stannite CuZn2InS4 by r²SCAN -> E_f -0.81 eV/atom
TaMn (R-3m, #166) by r²SCAN -> E_f -0.07 eV/atom
Ca3Sb (C2/m, #12) by r²SCAN -> E_f -0.77 eV/atom
Cr7Ge (P4/nmm, #129), treated as non-magnetic by r²SCAN -> E_f 0.24 eV/atom
Mn2FeAl2 (I4/mmm) by r²SCAN -> E_f -0.21 eV/atom
Cd5Mn2Fe8Ga6S28 (P1, #1) by r²SCAN -> volume per atom 22.4 Å³/atom
C16TeS2 (P-1, #2) by r2SCAN+rVV10 -> total magnetic moment per atom 0.00 μ_B/atom
Mn13Si3 (P4mm, #99) by r²SCAN -> volume per atom 12.5 Å³/atom
Mn2Pd2AlGe (P4/mmm, #123) by r²SCAN -> mass density 7.96 g/cc, ΔE vs. competing phases 49 meV/atom, cohesive energy E_c 4.19 eV/atom, DOS at the Fermi level 0.31 per eV per atom
Al2RhSe5 (Pbam, #55) by r2SCAN+rVV10 -> total magnetic moment per atom 0.00 μ_B/atom
BaZn3O4 (I-42m) by r²SCAN -> mass density 5.97 g/cc, ΔE vs. competing phases 122 meV/atom, cohesive energy E_c 4.05 eV/atom
CaLaO2 (P-3m1, #164) by r²SCAN -> volume per atom 15.5 Å³/atom
LaPd5 (P6/mmm, #191), (10-10) surface by r²SCAN -> surface energy 1.46 J m⁻²
MnWO3(SeO4) (C2/m, #12) by r2SCAN+U+rVV10 -> E_f -1.53 eV/atom
LaBi3O6 (C2/c, #15) by r2SCAN+rVV10 -> total magnetic moment per atom 0.00 μ_B/atom
CaMgAsI (P-3m1, #164) by HSE06 -> total magnetic moment per atom 0.00 μ_B/atom
Co3(AsO4)2 (Amm2) by r2SCAN+U -> volume per atom 11.6 Å³/atom
CrMoO3 (R-3, #148), (0001) surface by r2SCAN+U -> surface energy 1.62 J m⁻²
Ni5Pt7 (P4/mmm), double counting: fixed, bands: pbesol, kelvin: 600 by PBEsol+DMFT at 600 K with a fixed double counting -> magnetic-ion share of the DMFT DOS at the gap edge where that share is smaller (0 if gapless or if a wide band sets the gap) 0.00 %
FeRh3Bi12 (R-3, #148) by r2SCAN+rVV10 -> mass density 10.65 g/cc, ΔE vs. competing phases 73 meV/atom, cohesive energy E_c 3.37 eV/atom, DOS at the Fermi level 0.16 per eV per atom
NbW3O8 (Imm2, #44) by r2SCAN+U -> mass density 9.02 g/cc, ΔE vs. competing phases 45 meV/atom
Al2RuO5 (C2/c, #15) by r²SCAN -> E_f -2.46 eV/atom
Cu3Al2O6 (C2/m, #12) by r2SCAN+U -> maximum local moment m_max 0.72 μ_B, saturation magnetization 0.00 T, energy change from FM to the most stable non-FM ordering -8.1 meV per magnetic atom
GeRu2O7 (P2_1/m, #11) by r2SCAN+rVV10 -> maximum local moment m_max 1.05 μ_B, saturation magnetization 0.00 T